Simulation summary

According to HSE06 hybrid DFT, Ga3Al4P2As5 in R3m has a calculated largest eigenvalue gap in the neighborhood of the Fermi level of 1.721 eV and a calculated E_gap (HOMO-LUMO) of 1.721 eV.
At the r2SCAN+D3(BJ)-ATM+SOC level, the point defect v_{C}^× (next to 6 Hf) in Hf3Zr2C4N in R-3m, #166 (30-atom supercell) shows an electronic density of states near the Fermi level (within about 0.4 eV) of 0.199 states/eV per atom.
At the HSE06 hybrid DFT level, a neutral Ge vacancy (next to 1 Ge, 2 Si and 1 Sn) in Si4Ge3Sn in Cmm2 (32-atom cell) shows a calculated E_gap (HOMO-LUMO) of 0.000 eV.
At the BEEF-vdW level, ordered Cd0.5Mg0.375Zn0.125S0.25Te0.75 in Cm, #8 (remark: doubtful: it includes the strain energy of another functional's geometry) shows an E_mix (ref. Cd2Zn2STe3 and Cd2Mg2STe3, both P3m1) of -19.92 meV atom⁻¹.
At the DFT (PBEsol) level, the point defect Cd_{Sc} in pyrochlore Sc2Mn2O7 (substitution level 1/8) shows a total magnetic moment per cell of 23 μ_B and a max. atomic spin moment ms of 2.540 μ_B.
At the r2SCAN meta-GGA level, the point defect v_{Si}^× (site 8 of 11) in Ge4Si11C in Pm, #6 (32 atoms per supercell, pure elements as reference) shows a formation enthalpy of 3.00 eV.
At the DFT (PBEsol) level, a (110)-oriented surface of NbV4Mn5 in P4/mmm, #123 (film thickness 8.1 Å) (remark: doubtful) shows a surface formation energy of 3.18 J/m^2.
According to PBEsol+DMFT, NiCuAg5Zn in Pmmm, #47 has a max. long-lived d moment (PM state) of 0.369 μ_B, a largest instantaneous d-shell magnetic moment of 0.977 μ_B and a quasi-particle mass in units of the bare band mass of 1.769.